We ran r2SCAN on Fe2CoB2 (space group Immm) and found that its bulk modulus is 242 GPa.